| Formula | Symmetry | Case | Method | Remark | Result |
|---|---|---|---|---|---|
| an O vacancy near the interface of amorphous HfO2 on amorphous SiO2 (model 2) | - | 0.6 Å into the amorphous SiO2 from interface 1, total charge 0, reaction: the O vacancy + H2 → 2 H on its cations | RPBE + transition-state theory with a kT/h prefactor | one path at one site in one model; the bonds that change differ from those named; not checked against measurements | log10 of the zero-point-energy-corrected forward reaction frequency in Hz (s⁻¹) at 125 °C -13.5; log10 of the zero-point-energy-corrected forward reaction frequency in Hz (s⁻¹) at 400 °C -2.5; log10 of the ZPE-corrected reverse rate constant in s⁻¹ at 125 °C -15.1; log10 of the ZPE-corrected reverse rate constant in s⁻¹ at 400 °C -3.4 |
| H2O adsorbed on silicon-terminated NiSi2(111) after deposition of 15.6 at./nm² of silicon | - | surface cell area 1.15 nm² | rev-vdW-DF2 | this method missed its lab check on clean surfaces; it binds differently on the clean surface | E_ads − E_ads(clean surface), positive if weaker 0.08 eV |
| gaseous IrOBr | - | name: bromooxoiridium | binary-encounter-Bethe (BEB) theory on G0W0 levels//ωB97X-D3(BJ) | not checked against measurements | peak value of the total electron ionisation cross-section Q_ion 11.4 Å²; electron ionization (EI) cross-section peak energy 74 eV |
| Ta2C | P-3m1 | B_i migration, at the energy maximum along the (001) in-plane migration path, B 2-fold coordinated by Ta | r²SCAN | - | energy ħω of the lower of the two B modes transverse to the diffusion path (frozen lattice) 39 meV; higher vibrational energy ħω of B perpendicular to the migration path (host atoms fixed) 143 meV |
| Pca2₁ HfO2 with La on 6.25% and Nb on 6.25% of the cation sites | - | 0% biaxially strained (001) film, disorder represented by a single Hf28La2Nb2O64 SQS, concerted polarization flip via Pbcm as the oxygens pass between cations from one side of their plane to the other | LDA | not checked against measurements | switching barrier Eb 149.1 meV per formula unit; energy of the switched state relative to the initial state, with the dopant sites unchanged 1.2 meV per formula unit; ½ΔP on switching, c-axis component 68.2 μC/cm2 |
| gas-phase reaction Y(NMe2)3 + NH3 → Y(NH2)(NMe2)2 + HNMe2 | - | - | ωB97M-V//PBE0-D3(BJ) | not checked against measurements | reaction free energy at 298 K and 1 bar -14 kJ mol⁻¹; reaction free energy at 500 K and 1 bar -21 kJ mol⁻¹; reaction free energy at 700 K and 1 bar -28 kJ mol⁻¹ |
| interstitial P in amorphous Cu50Zr50 | - | relaxed from the largest voids, site-averaged | PBEsol on r²SCAN geometries | not checked against measurements; a learned potential made the glass | formation energy in the P-rich limit (bulk P reference) -2.45 eV |
| amorphous mixed oxide of indium, gallium and zinc in the atomic proportions 4:1:1 | - | Ga atom (bonded to 4 O at 1.79 to 1.92 Å), defect-free, melt-quenched sample 6 | HSE06 on r²SCAN geometries | such values missed their lab check; a learned potential made the glass; the sign means little, as η is near 1 | ⁷¹Ga quadrupolar coupling constant C_Q -20.1 MHz |
| amorphous-phase Ti36Si54C10 | - | amorphized by a melt-quench cycle | LDA on PBEsol geometries | some light atoms bonded to each other; a learned potential made the glass | density of states at the Fermi energy N(EF) 0.51 states/(eV atom) |
| transfer of one hydrogen atom from HCOOH* to the surface, leaving HCOO*, on Ru(10-15) initially covered with 1.8 Cp rings/nm² | - | surface cell area 1.69 nm² | r²SCAN+rVV10//rev-vdW-DF2 | the same calculation in rev-vdW-DF2 missed its lab check on clean surfaces' barriers; any barrier to entering the layer is left out | saddle-point energy with respect to the gaseous reactant -1.03 eV |
| amorphous gallium-zinc oxide (1:5 Ga:Zn) | - | O atom (bonded to 4 Zn; 2.72 Å from the defect) at interstitial H (charge -1; as a hydroxyl; nearest metals Zn at 2.3 Å, Zn at 2.3 Å, Zn at 2.4 Å, Zn at 2.6 Å and Zn at 2.9 Å) | LAK on r²SCAN geometries | such values missed their lab check; a learned potential made the glass; it may ionize in a larger cell; metals trap two of the electrons, and in HSE06 such forms are almost never as stable as charge +1; includes a lasting rearrangement of the glass; the sign means little, as η is near 1 | NQCC C_Q for ¹⁷O -1.68 MHz |
| amorphous gallium-zinc oxide (1:1 Ga:Zn) | - | O atom (bonded to 3 Ga at 1.87 to 1.94 Å), defect-free, melt-quenched sample 4 | r²SCAN | such values missed their lab check; a learned potential made the glass | NQCC C_Q for ¹⁷O 5.28 MHz; asymmetry ηQ of the quadrupole coupling tensor 0.25 |
| a 2-atom Bi cluster on bare InP(110) | - | unreacted with the surface | HSE06+D3(BJ)//r²SCAN+rVV10 | the same calculation in r2SCAN+rVV10 missed its lab check | energy of the heaped or upright form relative to the flat-lying form 1.03 eV |
| 4H-SiC | P63mc | phosphorus–boron complex (P_C–B_C), 4H polytype, charge +1, spin 1/2, on the quasi-cubic site of C and the quasi-cubic site of C, about C1 symmetry, nucleus: Si with 3 C at 1.87 to 1.88 Å and 1 B at 2.01 Å, 2.01 Å from the atom with the most spin | HSE | - | N↑ − N↓ in the atom's Voronoi cell 0.112 electrons; site-projected net spin of s character (PAW sphere) 0.006 electrons; PAW-sphere p spin population of the atom 0.063 electrons; d-projected spin magnetization within the atom's PAW sphere 0.015 electrons |
| amorphous In-Ga oxide (In:Ga = 1:5) | - | O atom (bonded to 1 In and 2 Ga; 3.30 Å from the defect) at interstitial H (charge +1; as a hydroxyl; nearest metals Ga at 2.4 Å, In at 2.6 Å, Ga at 2.7 Å, Ga at 2.9 Å and Ga at 3.0 Å) | LAK on r²SCAN geometries | such values missed their lab check; a learned potential made the glass | NQCC C_Q for ¹⁷O 6.05 MHz |
| (0001) surface of β-Si3N4 bearing 6.0 NH2 and 6.0 NH per square nanometer | - | band of the antisymmetric C-H stretch of CH3 bonded to N (the lower in wavenumber of 2 such; 2 modes per cell) at the reacting site after the step N-Hf(NH2)(NMe2)2* + NH3 → N-Hf(NH2)2(NMe2)* + HNMe2 (earlier: Hf(NMe2)4 binds at N-H and loses NMe2 as HNMe2, then NH3 replaces the grafted group's NMe2 with NH2, releasing HNMe2), cell area 1.5 nm² | GGA-PBEsol | not checked against measurements; another conformer than in r2SCAN+rVV10; the product may have lower forms; rough, from few k-points | in-plane infrared intensity Ix + Iy per cell 85 km/mol |
| tetragonal BaTiO3 | - | palladium dopant on a titanium site (Pd_Ti) | HSE | the perfect host is probably unstable at 0 K; a further charge may be stable | most positive stable charge state 0.00 e |
| grain boundary diffusion of Ge in bcc Mo along the Σ5(310)[001] symmetric tilt boundary | - | - | RPBE | the same calculation in r2SCAN missed its lab check | segregation energy from the energetically most favorable site in bulk molybdenum (negative if exothermic) -0.56 eV |
| gas-phase ion-pair formation e⁻ + ZrH(vinyl)3 → ZrH(vinyl)2⁺ + C2H3⁻ + e⁻ | - | - | B2GP-PLYP-D3(BJ)//ωB97X-D3(BJ) | not checked against measurements | 0 K thermochemical threshold energy 9.07 eV |
| La2Hf2O7 in the amorphous state | - | reaction La-O + HF → La-F + H-O of one molecule with one La-O bond, at one 2.39 Å bond chosen for a low-lying TS, where the attacked La has 8 O neighbors and the leaving O has 1 Hf and 2 La, at 100° and 115° to the bond | PBE0-D3(BJ) on r²SCAN+rVV10 geometries | a learned potential made the glass | calculated supercell bandgap at the Γ point prior to insertion of the molecule 5.87 eV |
| MFM capacitor at V = 0 (film: Pca21 Hf0.5Zr0.5O2 (001), both electrodes: Mo (110)) | - | 8 cation monolayers of ordered alloy strained +2% biaxially, misfit taken up by straining the bcc Mo, atomically abrupt interfaces, no domain walls, polarization referred to the cubic fluorite structure | LDA on r²SCAN+rVV10 geometries | not checked against measurements | out-of-plane electric field Ez inside the film (negative if antiparallel to P) 0.9 MV/cm |
| ZnO | - | sulfur–copper complex (S_O–Cu_Zn), charge 0, spin 1/2, about Cs symmetry, nucleus: O with 4 Zn at 1.96 to 1.98 Å, 5.33 Å from the atom with the most spin, mean of 2 alike | r²SCAN on HSE06 geometries | - | nuclear quadrupole coupling constant of ¹⁷O 0.69 MHz; N↑ − N↓ in the atom's Voronoi cell 0.007 electrons |
| HCOOH(ads) → CHOH(ads) + O(ads) on Ir(211) at a F precoverage of 12.8 nm⁻² | - | surface cell area 1.09 nm² | harmonic transition-state theory on RPBE//rev-vdW-DF2 | the layer rearranges into a higher form than its reference, and a lower one may exist; the barrier may be too low, as DFT didn't follow the whole path | base-10 logarithm of the forward reaction rate constant in s⁻¹ at 200 °C -18.3; base-10 logarithm of the forward reaction rate constant in s⁻¹ at 300 °C -12.9; base-10 logarithm of the forward reaction rate constant in s⁻¹ at 400 °C -9.2; log10 of the reverse rate coefficient in s⁻¹ per surface site at 300 °C, for unit coverages of the reacting species -7.2; log10 of the unblocked reaction probability per gas-surface encounter at 300 °C (no blocking by the layer) -28.7 |
| layered hexagonal phase of GaN with an indium cation fraction of 8.33%, constrained to stay flat | - | lattice-matched in plane to wurtzite (0001), biaxially strained by -3%, one SQS supercell (Ga44In4N48) | LDA | not checked against measurements | a 3.086 Å; c-axis lattice parameter 5.854 Å |
| TiN | Fm-3m | Ga migration by the vacancy mechanism, on N's site, paired with a vacancy of N | r²SCAN | this method missed its lab check | activation energy of diffusion at a fixed vacancy concentration 2.94 eV |
| a shorted capacitor of tetragonal (P4mm) PbTiO3 (001) on SrO-ended SrRuO3(001) and under SrO-ended SrVO3(001) | - | 17 cation planes thick, ending in TiO2, cubic perovskite SrRuO3 and cubic perovskite SrVO3 strained to fit the film, abrupt single-domain model, polarized away from the top interface, reached by spontaneous reversal from the opposite polarity, at the interface that the polarization points toward | r²SCAN+rVV10 | not checked against measurements; the film reconstructed here | Ti(film)–Sr(electrode) contacts per unit interface area 26.6 per nm²; shortest contact distance between film Ti and electrode Sr atoms 3.43 Å; mean separation of film Ti and electrode Sr atoms in contact across the interface 3.43 Å; Pb(film)–Sr(electrode) contacts per unit interface area 6.6 per nm²; shortest contact distance between film Pb and electrode Sr atoms 4.00 Å; mean separation of film Pb and electrode Sr atoms in contact across the interface 4.00 Å |
| sapphire (Al2O3) | - | osmium dopant on an aluminum site (Os_Al), ground-state configuration in each charge state | r²SCAN | the supercell may bias an open shell's anisotropy; not checked against measurements | strain derivative of the formation energy in charge state 0 under tensile biaxial strain in the (001) plane -198 meV/%; strain derivative of the defect formation energy under uniaxial tension along [100], charge state 0 -70 meV/% |
| beta-Ga2O3 | C2/m | lithium–zinc complex (Li_i–Zn_Ga), charge +2, spin 1, on the Ga site with 4 O at a mean 1.84 Å, about Cs symmetry, nucleus: Ga with 4 O at 1.82 to 1.89 Å, 1.89 Å from the atom with the most spin, mean of 2 alike | HSE | the isotropic part lacks core polarization | isotropic hf interaction constant a of ⁶⁹Ga -38.1 MHz; b(⁶⁹Ga) (axial hf term, A∥ = a + 2b) 0.54 MHz |
| short-circuited Al(111)/wurtzite Al0.67Sc0.33N(0001)/Al(111) capacitor | - | 8 cation planes thick, ordered alloy with zigzag chains of the rarer cation, fcc Al strained to fit the film, abrupt single-domain model, polarized from bottom to top, with one N vacancy in the layer of cation plane 2 from the bottom, one per 55 Å², neutral cell | r²SCAN+rVV10 | not checked against measurements; an electrode reconstructed | relaxed d_min(vac–Sc) 2.08 Å; relaxed d_min(vac–Al) 1.90 Å |
| amorphous mixed oxide of indium, gallium and zinc in the atomic proportions 10:1:1 | - | In atom (with a share of the trapped electrons; neighbours O at 2.19, 2.23, 2.27 and 2.29 Å; nearest metal In at 3.10 Å; 3.23 Å from the defect) at interstitial H (charge -1; as a hydroxyl; nearest metals In at 2.7 Å, In at 2.8 Å, Zn at 2.9 Å, In at 3.2 Å and In at 3.3 Å) | r²SCAN | not checked against measurements; a learned potential made the glass; it may ionize in a larger cell; metals trap two of the electrons, and in HSE06 such forms are almost never as stable as charge +1; without the cell's charged background, about 0.2 eV higher per unit of positive charge; with the core hole its sign may differ | In 1s XPS binding energy shift (initial-state approximation) referenced to the mean of all In sites in the defect-free film 0.31 eV; defect-induced initial-state shift in the In 1s binding energy of the same atom 0.12 eV |
| amorphous indium-zinc oxide (1:5 In:Zn) | - | O atom (bonded to 4 Zn; 3.36 Å from the defect) at an O vacancy (charge +2; the missing O was bonded to 1 In and 3 Zn; nearest metals Zn at 2.4 Å, Zn at 2.5 Å, Zn at 2.7 Å, Zn at 3.1 Å and In at 3.1 Å) | LAK on r²SCAN geometries | such values missed their lab check; a learned potential made the glass; includes a lasting rearrangement of the glass; the sign means little, as η is near 1 | NQCC C_Q for ¹⁷O -2.44 MHz |
| second intermediate in the aqueous cleavage of the Si-O bond of Si(CH3)(OH)2-OSiH3 (a cluster model of a low-k organosilicate) by water | - | 2 further explicit waters, in pure water, associative path; at this point: adduct | ωB97M-V/SMD//B3LYP-D4 | - | WBI of the Si–O bond to the leaving group 0.60; IAO net charge q(Si) of the central atom 1.79 e; IAO atomic charge on the departing O atom -1.03 e |